Simulation summary

- baddeleyite-type HfO$_{2}$, substitutional Pd impurity at the Hf site, charge -3, spin 1/2, about C1 symmetry, nucleus: Pd with 4 O at 2.09 to 2.26 Å, part of the defect and with the most spin: DFT-HSE06 (remark: transition-metal guests' couplings missed their lab check; the orbital term is left out, and may be large) isotropic ¹⁰⁵Pd hyperfine coupling a 143 MHz, axial ¹⁰⁵Pd hyperfine coupling b (A∥ = a + 2b) 44.1 MHz